Within HSE06, LiNbCoAl (space group P42/mmc) is found to have a magnetic moment of 0.20 μB per atom.
RuCo2NiAl4 (space group P4/mmm) (+2.4% biaxial strain in the (100) plane, other dimensions held) was studied in r2SCAN, where its magnetic moment equals 0.12 μB per atom.
Within WC, Rh4CoPtAl6 (space group P4/mmm) is found to have a magnetic moment of 0.01 μB per atom.
Within r²SCAN+rVV10, Li2RuBr6 (space group R-3) is found to have a magnetic moment of 0.22 μB per atom.
Within PBEsol, ReNiSn (space group P-43m) is found to have a magnetic moment of 0.06 μB per atom.
Ba2CoCuN2 (space group Pmmm) was studied in AM05, where its magnetic moment equals 0.00 μB per atom.
Mn5In (space group Cmmm) was studied in r2SCAN (remark: doubtful: it relaxed to a cell whose proportions differ from the given one's by over 8%), where its magnetic moment equals 3.10 μB per atom.
Cu2MoBr6 (space group R-3) (on the lattice of Cu2MoCl6) was studied in HSE06, where its magnetic moment equals 0.22 μB per atom.
Ca2CrO3Br (space group P4/nmm) was studied in PBEsol+SOC (remark: not the ground state), where its magnetic moment equals 0.43 μB per atom.
Ru6Cu2IrCo6 (space group Cm) (-0.8% uniaxial strain along [001]) was studied in HSE06 (remark: not the ground state), where its magnetic moment equals 1.43 μB per atom.
Measurements on unstrained TiFe2Al (phase not stated) find a saturation moment per atom of 0.0275 μB (4.2 K). Within r2SCAN, TiFe2Al (space group P4/mmm) (-2.25% biaxial strain in the (100) plane) is found to have a magnetic moment of 0.19 μB per atom.
Within mBEEF, GdPd2Al3 (space group P6/mmm) is found to have a magnetic moment of 1.21 μB per atom.
Within rMS-RPBEl, SnVS2Se2 (space group P-3m1) is found to have a magnetic moment of 0.17 μB per atom.
Within PBEsol, Pt4Ni5 (space group I4/mmm) (+1.6% biaxial strain in the (001) plane) is found to have a magnetic moment of 0.49 μB per atom.
Ca2VO4 (space group I4/mmm) was studied in TASK, where its magnetic moment equals 0.14 μB per atom.
Within LDA, Cu2CoAl3 (space group P4/mmm) is found to have a magnetic moment of 0.04 μB per atom.